At the DFT (r2SCAN) level, a Hf dopant on an Al site in D03 AlCu3 (site fraction 1/8) shows an electronic density of states near the Fermi level (within about 0.4 eV) of 0.308 states/eV per atom.
At the DFT (PBEsol) level, Pd2CuIn in I4/mmm shows an electronic density of states near the Fermi level (within about 0.4 eV) of 0.275 states/eV per atom.
According to DFT (r2SCAN), the neutral Mo vacancy in IMo3S3 in R-3, no. 148 (28-atom simulation cell) has an electronic density of states near the Fermi level (within about 0.4 eV) of 0.399 states/eV per atom.
According to HISS, La3Cu4P4 in Immm has an electronic density of states near the Fermi level (within about 0.4 eV) of 0.281 states/eV per atom.
At the DFT (PBEsol) level, Bi substituting for V in a sheet of TiV2Se6 (1 in 6) shows an electronic density of states near the Fermi level (within about 0.4 eV) of 0.567 states/eV per atom, a spin polarisation in the vicinity of the Fermi level of -4.19 %, a M_tot per cell of 0.748 Bohr magnetons and a largest local magnetic moment (spin contribution) of 0.561 Bohr magnetons.
At the DFT (PBEsol) level, hexagonal ZrO in P-62m shows an electronic density of states near the Fermi level (within about 0.4 eV) of 0.106 states/eV per atom.
At the DFT (r2SCAN) level, Mo substituting for Sc (14-fold site) in Sc5Ge3 in Fmmm (1 in 20) shows an electronic density of states near the Fermi level (within about 0.4 eV) of 0.865 states/eV per atom.
At the WC level, a neutral W vacancy in ZnWF6 in R-3 (32-atom cell) shows an electronic density of states near the Fermi level (within about 0.4 eV) of 0.630 states/eV per atom.
At the OFR2 level, Sr substituting for La in MgLaRhGe2 in I-4m2 (1 in 5) shows an electronic density of states near the Fermi level (within about 0.4 eV) of 0.546 states/eV per atom.
According to DFT (PBEsol), C6MoSi2Ta3 in P3m1, no. 156 has an electronic density of states near the Fermi level (within about 0.4 eV) of 0.388 states/eV per atom.
According to DFT-LDA, AlInO8W2 in Pmmm, no. 47 has an electronic density of states near the Fermi level (within about 0.4 eV) of 0.281 states/eV per atom.
At the r2SCAN+SOC level, a neutral H interstitial in CaYPd6 in P-6m2 (24-atom cell) shows an electronic density of states near the Fermi level (within about 0.4 eV) of 0.569 states/eV per atom.
According to DFT (PBEsol), an Al dopant on a Ge site in Ge2OSc4 in I4/mmm, no. 139 (site fraction 1/10) has an electronic density of states near the Fermi level (within about 0.4 eV) of 0.754 states/eV per atom.
According to hybrid DFT (HSE06), Ga8GePt6 in R-3, no. 148 has an electronic density of states near the Fermi level (within about 0.4 eV) of 0.177 states/eV per atom.
According to TASK, a C dopant on a P site (3-fold site) in AlB2N2P in P3m1, no. 156 (25% C substitution) has an electronic density of states near the Fermi level (within about 0.4 eV) of 0.066 states/eV per atom.
At the hybrid DFT (HSE06) level, a P dopant on a Te site in Bi3Pt2Te in P-3, no. 147 (site fraction 1/6) (remark: doubtful) shows an electronic density of states near the Fermi level (within about 0.4 eV) of 0.408 states/eV per atom.
At the DFT (r2SCAN) level, a neutral native Ni interstitial in MnNi5P in P4/mmm, no. 123 (28-atom simulation cell) (remark: doubtful) shows an electronic density of states near the Fermi level (within about 0.4 eV) of 0.618 states/eV per atom, a spin polarisation in the vicinity of the Fermi level of 9.71 %, a M_tot per cell of 17.41 Bohr magnetons and a largest local magnetic moment (spin contribution) of 3.838 Bohr magnetons.
According to DFT-LDA, a Ga dopant on a Zn site (site 2 of 4) in AuMg3Zn8 in R3m, no. 160 (3.12% Ga substitution) has an electronic density of states near the Fermi level (within about 0.4 eV) of 0.272 states/eV per atom.
At the DFT-LDA level, As4MoTa in P2/m, no. 10 shows an electronic density of states near the Fermi level (within about 0.4 eV) of 0.363 states/eV per atom.
At the DFT (r2SCAN) level, a W dopant on a Mo site in MoPdTi2 in P4/mmm, no. 123 (site fraction 1/8) shows an electronic density of states near the Fermi level (within about 0.4 eV) of 0.697 states/eV per atom.
According to DFT (PBEsol), an In dopant on a Zn site in CoZnZr2 in P4/mmm, no. 123 (site fraction 1/8) has an electronic density of states near the Fermi level (within about 0.4 eV) of 0.771 states/eV per atom, a M_tot per cell of 0.000 Bohr magnetons and a largest local magnetic moment (spin contribution) of 1.011 Bohr magnetons.
According to DFT (PBEsol), neutral Pd on the Pt site in Ga4Pd3Pt in R3, no. 146 (32-atom simulation cell) has an electronic density of states near the Fermi level (within about 0.4 eV) of 0.264 states/eV per atom.
According to SG4, Pt substituting for Ag (next to 12 Ag) in Ag3Cu2 in R-3m (1 in 21) has an electronic density of states near the Fermi level (within about 0.4 eV) of 0.284 states/eV per atom.
According to DFT (PBEsol), a W dopant on a Ti site (site 1 of 2) in gamma-O5Ti3 (16.7% W substitution) has an electronic density of states near the Fermi level (within about 0.4 eV) of 0.443 states/eV per atom.
According to r2SCAN+SOC, a Sn dopant on a Si site (site 1 of 3) in Ni2PtSi3 in R3m, no. 160 (site fraction 1/12) has an electronic density of states near the Fermi level (within about 0.4 eV) of 0.387 states/eV per atom.
At the DFT (PBEsol) level, Ag5La4Pd2 in P-1, no. 2 shows an electronic density of states near the Fermi level (within about 0.4 eV) of 0.680 states/eV per atom.
According to hybrid DFT (HSE06), CNbTi in R3m, no. 160 has an electronic density of states near the Fermi level (within about 0.4 eV) of 0.498 states/eV per atom.
At the r2SCAN+SOC level, the neutral Te vacancy in GaSc5Te4 in I4/m, no. 87 (30-atom simulation cell) shows an electronic density of states near the Fermi level (within about 0.4 eV) of 0.532 states/eV per atom.
According to DFT (r2SCAN), a Hf dopant on a Ta site (site 1 of 3) in C2N3Nb2Ta3 in P3m1, no. 156 (site fraction 1/12) has an electronic density of states near the Fermi level (within about 0.4 eV) of 0.448 states/eV per atom.
At the r2SCAN+SOC level, the neutral Cu vacancy in CuNb2Sn in P4/mmm, no. 123 (32-atom simulation cell) shows an electronic density of states near the Fermi level (within about 0.4 eV) of 0.503 states/eV per atom.
According to HISS, MgPd2Zn in I4/mmm, no. 139 has an electronic density of states near the Fermi level (within about 0.4 eV) of 0.206 states/eV per atom.
At the BEEF-vdW level, V substituting for Ti in TiMo2Si2C5 in R3m (1 in 4) shows an electronic density of states near the Fermi level (within about 0.4 eV) of 0.385 states/eV per atom.